DFT results

HSE run on magnesium metastannate (P2₁/m), uniaxial strain ∥ [010]: -1.6% finished: lattice parameter a = 5.419 Å, b lattice parameter = 3.184 Å, c lattice constant = 7.857 Å, ρ = 4.908 g/cm³, average nearest-neighbor distance = 1.994 Å, minimum distance from Sn to its nearest neighbors = 2.003 Å
r2SCAN+D3(BJ) run on BNbO₄ (F4̄3m), (001) biaxial strain, ε = +2% (remark: without LO-TO splitting) finished: maximum zone-center phonon frequency (no LO-TO splitting) = 1120 cm⁻¹
r²SCAN run on Zn₂Au₃Ta (P4/mmm), at the lattice parameters of TaCu₃Zn₂ finished: density of states within about 0.2 eV of the Fermi energy = 0.311 states/eV per atom, direction-averaged Drude plasma frequency = 7.638 eV, intraband plasma energy for polarisation parallel to the basal plane = 8.541 eV, c-axis unscreened plasma energy = 5.398 eV, direction-averaged ρλ = 8.685 10⁻¹⁶ Ω m², ρλ perpendicular to the c-axis = 6.947 10⁻¹⁶ Ω m²
GW (G₀W₀@HSE06) run on Zr2SiGeO8 (I-4m2), +2% biaxial strain in the (110) plane finished: calculated VBM–CBM gap = 7.04 eV
r²SCAN run on Pb₅Si₃ (Pm) finished: mean distance between the lead site and the 4 closest atoms = 2.806 Å
GGA-PBEsol run on Pt₃SrP (I4mm), at the lattice parameters of CaPt₃P finished: room-temperature resistivity = 39.2 μΩ·cm
PBE0 run on ordered CuIn₀.₅Ga₀.₅Se₂ (I4̄) finished: atomic volume = 23.4 Å3/atom
r2SCAN+rVV10+SOC run on K2Pd2PtTe4 (C2/m) finished: calculated VBM–CBM gap = 0.35 eV
r²SCAN run on Li₂KF₃ (I4/mmm) finished: low-frequency dielectric constant = 7.8
rSCAN run on 4H-SiC (P63mc), +1% biaxial strain in the (10-10) plane finished: calculated minimum vertical band gap = 3.741 eV; vs experimental value: unstrained SiC (3C, F-43m): smallest direct gap 6.0 eV (298 K)
WC run on ordered BeZnS₀.₅Te₁.₅ (Pm) finished: hole effective mass (harmonic mean over directions) = 0.271 m_e
HSE run on Sn₂InAg (P4/mmm), [100], [001] shear strain component = +2.25% finished: calculated VBM–CBM gap = 0.00 eV
PET-OMAD-S (machine-learned potential) run on HgLiKTe₂ (I4̄m2) finished: softest optical mode frequency at q = 0 (negative if unstable) = 47.42 cm⁻¹
GGA-PBEsol run on SnLaSbO₆ (P312) finished: elastic stiffness constant C33 = 155.8 GPa, elastic stiffness constant C44 = 58.86 GPa, Poisson's ratio (Hill) = 0.322, longitudinal wave velocity of the polycrystalline aggregate = 5.826 km/s, transverse acoustic velocity vT in polycrystalline form = 2.988 km/s, elastic-constant Debye temperature TD = 411.3 K
SOGGA run on ordered Hg₀.₅Zn₀.₅S₀.₂₅Te₀.₇₅ (Pm), P = 2 GPa (remark: without LO-TO splitting) finished: maximum zone-center phonon frequency (no LO-TO splitting) = 264 cm⁻¹
HSE run on TiHfBS (P3̄m1) (remark: doubtful: it includes the strain energy of another functional's geometry) finished: enthalpy of formation = -1.24 eV/atom